With TASK, we obtain for interstitial oxygen near the Si(001)/SiO2 interface (model 2) (5.7 Å past interface 2 into the amorphous SiO2, for q = 0 bound to 1 O + 1 Si, for q = -2 bound to 2 Si) (remark: one site in one model; the same calculation in HSE06 missed its lab check) an effective correlation energy U (charge -1) of -0.08 eV.
Calculations on interstitial H near the interface of SiO2 on 4H-SiC(1-100) (1.8 Å into the amorphous SiO2 from interface 2, bonded to 1 O at charge +1, bonded to 1 C at charge -1) with hybrid DFT (HSE06) (remark: one site in one model; the H stays a proton, with its electrons on the stack's own atoms; not converged with the cell's size; its depth differs with its charge; this method missed its lab check) yield an effective correlation energy U (charge 0) of 0.02 eV.